Simulation summary

Crystal & Space group & Case & Theory & Remark & Result \\
\hline
one Ni atom on a free-standing trigonal-prismatic (1H) MoTe$_{2}$ monolayer lacking one Te atom in the upper face and the Te atom directly beneath it & - & - & rev-vdW-DF2 on r²SCAN+rVV10 geometries & the same calculation in r2SCAN+rVV10 missed its lab check & binding energy at the most stable site, relative to the free atom (positive = bound) 4.08 eV; energy of the transition state for crossing the sheet, with the free atom as zero -3.30 eV \\
Cu & Fm-3m & Si-S pair (Si on Cu's site and S on Cu's site), 108-site supercell & RPBE on rescaled r²SCAN geometries & the same calculation in r2SCAN missed its lab check on indium's pairs in Cu and Ag & binding energy of the lowest-energy configuration found (positive = attractive) 0.055 eV \\
one Sn atom on free-standing monolayer h-BN with a single B vacancy & - & - & RPBE on r²SCAN+rVV10 geometries & the same calculation in r2SCAN+rVV10 missed its lab check & binding energy at the most stable site, relative to the free atom (positive = bound) 6.77 eV; lowest-energy-site energy with respect to an adatom on the pristine monolayer -6.73 eV \\
one titanium atom on free-standing monolayer 1H-WSe$_{2}$ with a vacancy of one tungsten and three of its selenium neighbours (cut from the upper face) & - & - & rev-vdW-DF2 on r²SCAN+rVV10 geometries & the same calculation in r2SCAN+rVV10 missed its lab check & binding energy at the most stable site, relative to the free atom (positive = bound) 7.02 eV; energy of the transition state for crossing the sheet, with the free atom as zero -6.90 eV; lowest-energy-site energy with respect to an adatom on the pristine monolayer -5.27 eV; relative energy of the pass-through transition state (zero: adatom on pristine sheet) -5.15 eV \\
one Mn atom on free-standing monolayer 1H-WS2 with O in place of one S of the upper face & - & - & r²SCAN+rVV10 & this method missed its lab check & binding energy at the most stable site, relative to the free atom (positive = bound) 1.07 eV; energy of the transition state for crossing the sheet, with the free atom as zero 2.70 eV; energy change on moving one Mn atom from the bulk to its most stable site 2.39 eV; energy of the penetration transition state referenced to bulk Mn 6.15 eV; lowest-energy-site energy with respect to an adatom on the pristine monolayer -0.44 eV; relative energy of the pass-through transition state (zero: adatom on pristine sheet) 3.32 eV \\
one Li atom on a free-standing pristine WS$_{2}$ monolayer with the trigonal prismatic 1H structure & - & - & r²SCAN+rVV10 & this method missed its lab check & binding energy at the most stable site, relative to the free atom (positive = bound) 1.45 eV; energy of the transition state for crossing the sheet, with the free atom as zero 3.22 eV; energy change on moving one Li atom from the bulk to its most stable site 0.17 eV; energy of the penetration transition state referenced to bulk Li 4.84 eV \\
one iridium atom on an unsupported 1T-phase SnS$_{2}$ monolayer with one sulfur vacancy on the upper side & - & - & r²SCAN+rVV10 & this method missed its lab check & binding energy at the most stable site, relative to the free atom (positive = bound) 7.40 eV; energy of the transition state for crossing the sheet, with the free atom as zero -4.43 eV; energy change on moving one Ir atom from the bulk to its most stable site 0.19 eV; energy of the penetration transition state referenced to bulk Ir 3.16 eV; lowest-energy-site energy with respect to an adatom on the pristine monolayer -1.73 eV; relative energy of the pass-through transition state (zero: adatom on pristine sheet) 1.24 eV \\
one Al atom on defective free-standing monolayer 1H-MoS$_{2}$ (a single V_S in the upper face) under 4% biaxial tension & - & - & HSE06+rVV10 on r²SCAN+rVV10 geometries & the same calculation in r2SCAN+rVV10 missed its lab check & binding energy at the most stable site, relative to the free atom (positive = bound) 4.04 eV; energy of the transition state for crossing the sheet, with the free atom as zero -1.81 eV; lowest-energy-site energy with respect to an adatom on the pristine monolayer -1.66 eV; relative energy of the pass-through transition state (zero: adatom on pristine sheet) 0.56 eV \\